DFT results

Calculations on a Fe atom occupying a Si lattice site (Fe_Si) in Sc5Si3 in P6_3/mcm (1 of 12 replaced) with DFT-HSE06 yield a density of states within about 0.4 eV of the Fermi level of 0.441 states/eV per atom. With DFT-PBEsol, we obtain for Nb2MgC in Cm (remark: doubtful: it relaxed to a cell whose proportions differ from the given one's by over 8%) a density of states within about 0.4 eV of the Fermi level of 0.616 states/eV per atom, a shear modulus (Hill average) of 73.40 GPa, a Young's modulus (Hill average) of 185.3 GPa, an elastic constant C11 of 254.8 GPa, an elastic constant C12 of 104.7 GPa and an elastic constant C13 of 65.32 GPa. Calculations on Se substituting for Te (5-fold site) in TaCoTe2 in P21/c (1 in 16) with r2SCAN+rVV10 yield a density of states within about 0.4 eV of the Fermi level of 0.633 states/eV per atom. With DFT-HSE06, we obtain for Os substituting for Fe (site 1 of 4) in Sc3Fe8Ga in Cm (1 in 24) a density of states within about 0.4 eV of the Fermi level of 0.441 states/eV per atom, a spin polarisation near the Fermi level of -33.22 %, a net spin moment of the cell of 52.63 μB and a largest spin moment on one atom of 2.973 μB. Calculations on a neutral vacancy on the Pt sublattice (V_Pt) in Sn4PdPtCa2 in Amm2 (cell size N_atoms = 32) with DFT-PBEsol yield a density of states within about 0.4 eV of the Fermi level of 0.378 states/eV per atom. With DFT (LDA), we obtain for Ga5In4Zn in P1 a density of states within about 0.4 eV of the Fermi level of 0.394 states/eV per atom. With DFT-r2SCAN, we obtain for Al2NiCoMn4 in P-4m2 a density of states within about 0.4 eV of the Fermi level of 0.839 states/eV per atom, a spin polarisation near the Fermi level of -55.05 % and a largest spin moment on one atom of 3.518 μB. Calculations on Ir substituting for Pt in Pt2AgSe4 in I41/amd (1 in 8) with r2SCAN+SOC yield a density of states within about 0.4 eV of the Fermi level of 0.425 states/eV per atom. Calculations on Ru substituting for Ir (site 1 of 3) in La2Ir4InGa3 in P-4m2 (25% Ru) with BLYP yield a density of states within about 0.4 eV of the Fermi level of 0.548 states/eV per atom. With DFT-r2SCAN, we obtain for a neutral In-on-Ir antisite in Ir2Ni4In2C in P4/mmm (36-atom cell) (remark: doubtful: the average over energy may be far from the value at the Fermi level itself, and can even change the other way) a density of states within about 0.4 eV of the Fermi level of 0.458 states/eV per atom. With N12, we obtain for Ga4Cu3IrSr2 in P-4m2 a density of states within about 0.4 eV of the Fermi level of 0.503 states/eV per atom. With DFT-PBEsol, we obtain for a S atom occupying an O lattice site (S_O) (next to 2 Al and 1 Ru) in AlRuO4 in P2_1/c (1 of 24 replaced) a density of states within about 0.4 eV of the Fermi level of 0.568 states/eV per atom, a spin polarisation near the Fermi level of -10.47 %, a net spin moment of the cell of 2.475 μB and a largest spin moment on one atom of 0.508 μB. Calculations on a neutral vacancy on the Zn sublattice (V_Zn) in ZnCu4Zr in F-43m (cell size N_atoms = 24) with DFT-r2SCAN yield a density of states within about 0.4 eV of the Fermi level of 0.461 states/eV per atom. Calculations on Fe substituting for Mn in MnAl12 in Im-3 (1 in 4) with vdW-DF2 yield a density of states within about 0.4 eV of the Fermi level of 0.337 states/eV per atom. With DFT-r2SCAN, we obtain for Ga substituting for Mg (site 3 of 3) in Mg5Ag6Al in C2/m (1 in 10) a density of states within about 0.4 eV of the Fermi level of 0.253 states/eV per atom. With optB88-vdW, we obtain for Au2Zn3Sn2 in P63/mmc a density of states within about 0.4 eV of the Fermi level of 0.326 states/eV per atom. With DFT-r2SCAN, we obtain for a neutral vacancy on the Ti sublattice (V_Ti) (15-fold site) in Al3Ti4 in Cmmm (cell size N_atoms = 28) a density of states within about 0.4 eV of the Fermi level of 0.727 states/eV per atom. With DFT-HSE06, we obtain for a W atom occupying a Mo lattice site (W_Mo) in beta-Mn-type Al2Mo3C (1 of 12 replaced) (remark: doubtful: the cell isn't fully relaxed) a density of states within about 0.4 eV of the Fermi level of 0.453 states/eV per atom. Calculations on a neutral Cr vacancy in TiCrC2 in P63/mmc (32-atom cell) with DFT (LDA) yield a density of states within about 0.4 eV of the Fermi level of 0.452 states/eV per atom. With DFT-r2SCAN, we obtain for a Cu atom occupying a Pd lattice site (Cu_Pd) (8-fold site) in Pd5Ba in P6/mmm (1 of 30 replaced) a density of states within about 0.4 eV of the Fermi level of 0.813 states/eV per atom. Calculations on a Co atom occupying a Rh lattice site (Co_Rh) in Cu2NiRh in I-4m2 (1 of 8 replaced) with DFT-PBEsol yield a density of states within about 0.4 eV of the Fermi level of 1.139 states/eV per atom, a spin polarisation near the Fermi level of -31.61 %, a net spin moment of the cell of 9.401 μB and a largest spin moment on one atom of 1.744 μB. With DFT-PBEsol, we obtain for a neutral vacancy on the Pd sublattice (V_Pd) (12-fold site) in HgPd5Se in P4/mmm (cell size N_atoms = 28) a density of states within about 0.4 eV of the Fermi level of 0.395 states/eV per atom. Calculations on Zn substituting for Si (site 2 of 4) in Pd3NiSi4 in Pm (1 in 16) with DFT (LDA) yield a density of states within about 0.4 eV of the Fermi level of 0.274 states/eV per atom. With r2SCAN+D3(BJ)-ATM+SOC, we obtain for famatinite Cu3SbS4 in I-42m a density of states within about 0.4 eV of the Fermi level of 0.224 states/eV per atom. With MS0, we obtain for Pt2ZrS2Te4 in P3m1 a density of states within about 0.4 eV of the Fermi level of 0.392 states/eV per atom. Calculations on Sn2Si4C3Ge3 in P1 with DFT-PBEsol yield a density of states within about 0.4 eV of the Fermi level of 0.199 states/eV per atom. With DFT-r2SCAN, we obtain for a neutral C interstitial defect (C_i) in Rh2FeS4 in I4_1/amd (cell size N_atoms = 28) a density of states within about 0.4 eV of the Fermi level of 0.547 states/eV per atom. Calculations on CdZnRh4Sc2 in P4/mmm with BEEF-vdW yield a density of states within about 0.4 eV of the Fermi level of 0.520 states/eV per atom. With DFT-r2SCAN, we obtain for a Ru atom occupying a Rh lattice site (Ru_Rh) (site 2 of 5) in Rh14FeCr in P4/mmm (1 of 28 replaced) a density of states within about 0.4 eV of the Fermi level of 1.131 states/eV per atom, a spin polarisation near the Fermi level of 9.45 %, a net spin moment of the cell of 10.86 μB and a largest spin moment on one atom of 3.426 μB. Calculations on NiErC2 in Amm2 with DFT-r2SCAN yield a density of states within about 0.4 eV of the Fermi level of 0.984 states/eV per atom, a spin polarisation near the Fermi level of -73.18 % and a largest spin moment on one atom of 2.914 μB. Calculations on SnMgS2 in Pmmm with LAK yield a density of states within about 0.4 eV of the Fermi level of 0.035 states/eV per atom. Calculations on NbPd14Zn in P4/mmm with DFT-HSE06 yield a density of states within about 0.4 eV of the Fermi level of 0.626 states/eV per atom.